compound & space group & case & method & remark & result \\
\hline
trigonal ordered WS$_{0.25}$Se$_{1.75}$ & P3m1, No. 156 & +2.4% (0001) biaxial strain & GFN1-xTB (tight binding) & - & calculated E$_{g}$ 0.8 eV \\
BeMnSeS & Pmm2 & - & DFT (PBEsol) & not the ground state & heat of formation -0.6 eV per atom \\